We ran r²SCAN+rVV10 on amorphous Sb47Si11Ge6Te36 (remark: a learned potential made the glass) and found that its density is 5.566 g/cm^3, its Young's modulus (Y) is 25.6 GPa, its mean coordination is 2.93, its mean bond distance is 2.776 Å and its formation energy relative to the pure elements is 0.0736 eV atom⁻¹. When amorphous N25Ni75 is calculated with DFT (r2SCAN) (remark: a learned potential made the glass), the density is 7.720 g/cm^3, the mean coordination is 10.2, the mean bond distance is 2.389 Å and the formation energy relative to the pure elements is 0.144 eV atom⁻¹. When amorphous Ge26Se55.5S18.5 is calculated with a learned potential, the density is 3.513 g/cm^3, the number of atoms per unit volume is 30.82 atoms/nm³ and the mean coordination number ⟨r⟩ is 2.524. When amorphous Zn51In39Si10 oxide is calculated with r²SCAN+rVV10 (remark: a learned potential made the glass), the density is 5.898 g/cm^3, the Young's modulus (Y) is 103 GPa, the mean cationic coordination number ⟨CN⟩ is 4.78, the mean bond distance is 2.039 Å and the formation energy relative to the pure elements is -1.83 eV atom⁻¹.